DFT results

[r²SCAN+rVV10, from the optical spectrum] Zr2SbN in P6_3/mmc, no. 194: plasma frequency of the Drude term = 4.24 eV
[GGA-PBEsol] Li7Ba2Zn in Imm2, no. 44: wavenumber of the lowest optical phonon at the Γ point = 29 cm^-1, maximum zone-center phonon frequency without the nonanalytic correction = 361 cm^-1, in-phase vibration frequency of Ba and its periodic replicas = 52 cm^-1
[PBE0] RbK3Nb3SbO12 in R-3m, no. 166: calculated band gap Eg = 5.61 eV
[a thermal average over PBEsol's bands (fitted to HSE06's, with spin-orbit coupling)] Pb2TeI2 in R-3m, no. 166, carriers: electrons: conduction-band conductivity mass m*σ based on HSE06 band energies = 0.190 m₀
[r²SCAN+rVV10] BaBiPo8 in R-3m, no. 166: width of the photon-energy interval showing hyperbolic behaviour = 0.00 eV, chroma C* = 6, L* = 96, a* (+ red, − green) = -5, yellowness (b*) = 4, minimum plasma energy over polarizations = 2.01 eV
[r²SCAN, of the electrons alone, at long wavelengths] Li2TeO3 in Cmc21: birefringence = 0.142, n = 1.796
[r²SCAN+rVV10] NaSbSe2 in Pc, no. 7: calculated EP at the smallest direct gap = 0.07 eV, calculated absorption onset relative to the band gap = 0.29 eV
[r²SCAN] Sr(N3)2 in Ccce, no. 68 (remark: without LO-TO splitting): highest optical phonon frequency at Γ = 2197 cm^-1